Compound & Symmetry & System & Functional & Result \\
\hline
CdS4Y2 thiospinel & - & - & PBEsol & frequency of the lowest Γ-point optical mode (negative values denote imaginary frequencies) 53.12 cm-1; linear birefringence (e-ray index minus o-ray index) 0.000 \\
Bi2Se2Te & - & sheet & r2SCAN & frequency of the lowest Γ-point optical mode (negative values denote imaginary frequencies) 39.45 cm-1 \\
NaO & P42/mmc & - & PBE & frequency of the lowest Γ-point optical mode (negative values denote imaginary frequencies) -778.4 cm-1 \\
Cd3HgS2Se2 & Pmm2, #25 & - & PBEsol & frequency of the lowest Γ-point optical mode (negative values denote imaginary frequencies) 24.99 cm-1 \\
O3PbTl2 & Cmcm, #63 & - & MACE-MPA-0 (machine-learned potential) & frequency of the lowest Γ-point optical mode (negative values denote imaginary frequencies) -47.15 cm-1 \\
TaCrAlC & P63mc & - & MACE-MPA-0 (machine-learned potential) & frequency of the lowest Γ-point optical mode (negative values denote imaginary frequencies) 67.71 cm-1 \\
CoNi2RuSi8 & R3m, #160 & - & SevenNet-0 (machine-learned potential) & frequency of the lowest Γ-point optical mode (negative values denote imaginary frequencies) 41.69 cm-1 \\
HgSSeZn & P3m1, #156 & +1.6% equibiaxial strain in (0001) & r2SCAN & frequency of the lowest Γ-point optical mode (negative values denote imaginary frequencies) 16.07 cm-1 \\